Computed values

| crystal | symmetry | case | method | remark | result |
|---|---|---|---|---|---|
| tetragonal ZrO₂ | - | point defect Gd_Zr, at the chemical-potential limit giving the lowest formation energy, Δμ(Gd) = -7.97 eV, Δμ(Zr) = -8.96 eV (elemental references) | r²SCAN with HSE06 band edges | the guest's 4f shell is frozen; not checked against measurements | defect formation energy of the +1 charge state for EF at the valence band edge 0.13 eV |
| Al₇BN₈ | Cm, No. 8 | point defect K_B, alloy with ordered site occupancies, growth conditions best suited to forming the defect, μ_K − μ_K(elemental) = 0 eV, μ_B − μ_B(elemental) = -1.72 eV | r²SCAN with HSE06 band edges | not converged with the cell's size; the host itself is unstable; the chemical potentials are unsure; not checked against measurements | defect formation energy of the -2 charge state for EF at the valence band edge 6.68 eV; formation energy with the Fermi level at midgap 1.59 eV |
| HfZrO₄ | P1̄, No. 2 | point defect Auᵢ, ordered alloy, under the most favorable growth conditions for the defect, Δμ_Au = 0 eV relative to the elemental phase | r²SCAN with HSE06 band edges | a lower state may be missing; not checked against measurements | defect formation energy of the +2 charge state for EF at the valence band edge 0.68 eV; defect formation energy of the +1 charge state for EF at the valence band edge 2.75 eV; defect formation energy of the 0 charge state for EF at the valence band edge 6.62 eV; defect formation energy of the -1 charge state for EF at the valence band edge 10.04 eV; formation energy with the Fermi level at midgap 5.44 eV |
| Zn₂SnO₄ | P4₁22, No. 91 | point defect Ni_Zn, at the 4a Wyckoff position, CN = 6 (O), d_avg = 2.13 Å, growth conditions most favourable for incorporation, Δμ(Ni) = -1.42 eV, Δμ(Zn) = -2.18 eV, zero = pure element | r²SCAN with HSE06 band edges | not checked against measurements | defect formation energy of the +2 charge state for EF at the valence band edge -2.48 eV; defect formation energy of the +1 charge state for EF at the valence band edge -1.51 eV; defect formation energy of the 0 charge state for EF at the valence band edge -0.06 eV |
| rhombohedral Bi2Te3 | R-3m | interstitial Ta, in the growth that favours it most, with chemical potentials relative to the elements of -0.38 eV for Ta | r²SCAN+rVV10 with HSE06 band edges | a lower state may be missing; not checked against measurements | defect formation energy of the +4 charge state for EF at the valence band edge 0.32 eV; defect formation energy of the +3 charge state for EF at the valence band edge 0.60 eV; defect formation energy of the +2 charge state for EF at the valence band edge 1.21 eV; defect formation energy of the +1 charge state for EF at the valence band edge 2.02 eV; defect formation energy of the -1 charge state for EF at the valence band edge 4.01 eV; formation energy with the Fermi level at midgap 1.87 eV |
| InAl₃P₄ | P4̄3m, No. 215 | point defect Mo_Al, alloy with ordered site occupancies, growth conditions best suited to forming the defect, μ_Mo − μ_Mo(elemental) = -0.66 eV, μ_Al − μ_Al(elemental) = -0.74 eV | r²SCAN with HSE06 band edges | not checked against measurements | defect formation energy of the +2 charge state for EF at the valence band edge 1.39 eV; defect formation energy of the +1 charge state for EF at the valence band edge 1.49 eV; defect formation energy of the 0 charge state for EF at the valence band edge 2.87 eV; defect formation energy of the -1 charge state for EF at the valence band edge 5.01 eV; defect formation energy of the -2 charge state for EF at the valence band edge 7.84 eV; formation energy with the Fermi level at midgap 2.69 eV |
| sphalerite (ZnS) | - | point defect Si_S, at the chemical-potential limit giving the lowest formation energy, Δμ(Si) = 0 eV, Δμ(S) = -1.97 eV (elemental references) | r²SCAN with HSE06 band edges | not checked against measurements | defect formation energy of the +2 charge state for EF at the valence band edge 1.25 eV; defect formation energy of the +1 charge state for EF at the valence band edge 1.87 eV; defect formation energy of the 0 charge state for EF at the valence band edge 2.91 eV; defect formation energy of the -2 charge state for EF at the valence band edge 7.32 eV; formation energy with the Fermi level at midgap 2.91 eV |
| h-BN | P6₃/mmc, No. 194 | point defect Li_B, each chemical potential set to the energy per atom of the pure element | HSE | not checked against measurements | defect formation energy of the +1 charge state for EF at the valence band edge 6.65 eV |
| InAlP2 | P-4m2 | Pt on In's site, in the growth that favours it most, with chemical potentials relative to the elements of -1.34 eV for Pt and -0.24 eV for In | r²SCAN with HSE06 band edges | an unsure finite-size correction; not checked against measurements | defect formation energy of the -3 charge state for EF at the valence band edge 7.95 eV |
| cubic perovskite SrTiO₃ | - | point defect Au_Ti, at the chemical-potential limit giving the lowest formation energy, Δμ(Au) = 0 eV, Δμ(Ti) = -8.87 eV (elemental references) | r²SCAN with HSE06 band edges | not checked against measurements | defect formation energy of the +1 charge state for EF at the valence band edge 0.67 eV; defect formation energy of the 0 charge state for EF at the valence band edge 2.66 eV; defect formation energy of the -1 charge state for EF at the valence band edge 4.71 eV; defect formation energy of the -2 charge state for EF at the valence band edge 7.28 eV; defect formation energy of the -3 charge state for EF at the valence band edge 9.76 eV; formation energy with the Fermi level at midgap 2.34 eV |